Ni2CoPt6Mg3 (C2/m) by PBEsol+SOC → average DOS within approximately ±0.4 eV of the Fermi level 0.908 states/eV per atom, maximum spin magnetic moment on a single atom 1.866 μB, maximum on-site orbital magnetic moment (absolute value) 0.121 μB
TaPd3Si2 (P4/mmm) by HISS → average DOS within approximately ±0.4 eV of the Fermi level 0.447 states/eV per atom
SnHfTa2Se8 (C2/m) by HISS → average DOS within approximately ±0.4 eV of the Fermi level 0.216 states/eV per atom
LiS8 (C2/m) by BEEF-vdW → average DOS within approximately ±0.4 eV of the Fermi level 0.300 states/eV per atom